DFT results

amorphous SiO2 of low density, reaction Si-O + NH3 → Si-NH2 + H-O of one molecule with one Si-O bond, at one 1.63 Å bond picked as typical, with the attacked Si bonded to 4 O, and the leaving O to 2 Si at an angle of 127° to the bond; r2SCAN+rVV10 (remark: the glass is a bond-switching model); ZPE of the transition state minus that of the free gas and the empty glass: 0.02 eV; ΔE_ZPE for the reaction (starting from the free gas and the empty glass): 0.08 eV